We ran r2SCAN on HSE06 geometries on the complex formed by a magnesium-for-aluminum substitution and an yttrium-for-aluminum substitution in 2H-AlN (charge 0, spin 1/2, about Cs symmetry, nucleus: Al with 4 N at 1.87 to 1.90 Å, 4.52 Å from the atom with the most spin, mean of 2 alike) (remark: the isotropic part lacks core polarization) and found that its ²⁷Al Fermi contact coupling A_iso is 0.97 MHz and its b(²⁷Al) = (A_∥ − A_iso)/2 is 1.36 MHz.
When the complex formed by a hafnium-for-aluminum substitution and an aluminum vacancy defect in α-Al2O3 (charge -1, spin 1/2, about C1 symmetry, nucleus: Al with 6 O at 1.88 to 1.94 Å, part of the defect, 3.66 Å from the atom with the most spin) is calculated with hybrid DFT (HSE06) (remark: the isotropic part lacks core polarization), the ²⁷Al Fermi contact coupling A_iso is -0.37 MHz and the b(²⁷Al) = (A_∥ − A_iso)/2 is 0.38 MHz.